Calculated properties

We ran GGA-PBEsol on a neutral silicon-on-nickel antisite defect (Si_Ni) in Nb2Ni3Si (R-3m) (24-atom supercell) and found that its average DOS within approximately ±0.4 eV of the Fermi level is 1.060 states/eV per atom.

We ran r²SCAN on Zr6SiSb2 (P31m) and found that its average DOS within approximately ±0.4 eV of the Fermi level is 0.554 states/eV per atom.

We ran GGA-PBEsol on a TiTaSb(001) slab (I4/mmm) (film thickness 14.3 Å) and found that its average DOS within approximately ±0.2 eV of the Fermi level is 0.758 states/eV per atom.

When RuAsS (P2_1) is calculated with GGA-PBEsol, the ΔHf is -0.58 eV/atom.

We ran vdW-DF-C09 on Pd6Ni2AgSn3 (C2/m) (remark: doubtful: the average over energy may be far from the value at the Fermi level itself, and can even change the other way) and found that its average DOS within approximately ±0.4 eV of the Fermi level is 0.366 states/eV per atom.

We ran N12 on Hf2ZrN (Cmmm) (remark: doubtful: it includes the strain energy of another functional's geometry) and found that its ΔHf is -0.94 eV/atom.

When lithium on the bismuth site (Li_Bi) in rhombohedral BiAlO3 (1/8 substitution) is calculated with GGA-PBEsol, the energy of substitution is 1.54 eV.

When a Ru3Co2Cu(010) slab (Amm2) (film thickness 3.9 Å) is calculated with r²SCAN (remark: doubtful), the vacuum work function is 4.34 eV.

When a neutral zirconium vacancy (V_Zr) in ZrIr2In (P4/mmm) (32-site supercell, all Δμ = 0 relative to the elemental phases) is calculated with GGA-PBEsol, the ΔEf is 2.86 eV.

We ran HSE12 on a SrGaAlSe4(101) slab (P4/nbm) (film thickness 12.0 Å) and found that its valence band maximum below the vacuum level is 6.57 eV.

When a (101) film of Ti3Ir2Pt (about 11 Å thick ({301} on the underlying tetragonal axes), with Rh for the outermost Ir) is calculated with vdW-DF2, the vacuum work function is 4.48 eV.

We ran HISS+SOC on a Ta4ZnGaC2(11-20) slab (P-6m2) (film thickness 6.2 Å) and found that its vacuum work function is 3.75 eV.